Formula; Space group; System; Theory; Remark; Electron effective mass [m_e]; lab value
YLuGa2O6; #121; -; PBE; -; 0.99; -
Al2TaNbN4O2; #1; (001) biaxial strain, ε = +2%; LDA; -; 2.62; -
GeSi3O8; #65; (001) biaxial strain, ε = +1.5%; PBEsol; -; 0.41; -
WMoTe4; -; isolated sheet, uniaxial strain of +6% parallel to the shortest primitive vector; GLLB-SC; -; 0.36; -
CrTaO4 (chromium tantalate); #109; (110) biaxial strain, ε = +1.6%; PBEsol; doubtful; 1.67; -
GeSi2O6; #21; -1.5% (001) biaxial strain, out-of-plane dimension fixed; PBEsol; -; 0.70; -
GaInAl2N4; #123; -; PBE+D3; -; 0.27; -
Pt3ZnO6; #65; uniaxially strained by +1.5% along [100], zero transverse strain; PBEsol; doubtful: the gap is so narrow that the bands may be inverted; 0.62; -
cubic cesium lead chloride; #221; -; RPBE; -; 0.32; -
Ba2ZrTiO6; #38; -; PBEsol; -; 0.67; -
GaAl6PAs6; #44; under +3% shear between [010] and [100]; PBE; doubtful; 0.37; -
Sn3CO8; #5; -; RPBE; -; 0.34; -
PbCdI4; #166; -; PBE+rVV10L; -; 0.46; -
SnGe6SeTe6; #8; under uniaxial strain of +3% in the [100] direction; PBE; -; 0.25; -
Li3PS4 (lithium thiophosphate); #121; under uniaxial strain of -2% in the [110] direction; RPBE+D3; doubtful; 1.15; -
WO3 (tungsten trioxide); #63; +2.4% (010) biaxial strain, out-of-plane dimension fixed; PBE; -; 0.38; unstrained WO3 (P21/c): electron mass 0.9 m_e (298 K, approximate value)
TaNb2VO10; P-4; -; PBE; doubtful; 1.03; -
chalcopyrite lithium thioindate; -; -; PBE+D3(BJ); -; 0.30; -
CdInAlO4; -; sheet; PBE+D3(BJ); doubtful: the gap is so narrow that the bands may be inverted; 0.20; -
AlTaO4; Pbcn; +2% uniaxial strain along [010]; PBEsol; -; 0.87; -
ZrPtGe; #216; -; PBE; -; 1.12; -
Pb2ZrTiO6 (PZT 50/50); #123; -; PBE; doubtful; 0.28; -
GeSc4Te7; #164; +1.6% (0001) biaxial strain, out-of-plane dimension fixed; LAK; -; 0.73; -
MgHfO3 (magnesium hafnate); #155; -; PBE; -; 0.65; -